Within r²SCAN+rVV10, glassy Si37.7B2.4O21.6N38.3 (remark: a learned potential made the glass) is found to have a density of 2.849 g/cm³, a Young's modulus of 187 GPa, a mean coordination of the cations of 3.98, a mean bond length of 1.695 Å and a formation energy of -1.64 eV/atom.